Computed values

| crystal | symmetry | case | functional | result |
|---|---|---|---|---|
| aluminum antimonide(100) surface | P42/mnm | 7.5 Å film | PBEsol | surface energy 0.17 J/m² |
| L12 Ni3Ge | Pm-3m | Au substituting for Ni, 16.7% Au | PBEsol+DMFT | largest lasting moment of a d shell in the paramagnet 0.067 μB; largest instantaneous moment of a d shell 1.009 μB |